First-principles data

In3AlAs4 in P-43m, interstitial Cr, an ordered alloy by DD-RSH-CAM => Cr–As nearest-neighbour bond length for charge +2 2.58 Å, Cr–As nearest-neighbour bond length for charge +1 2.62 Å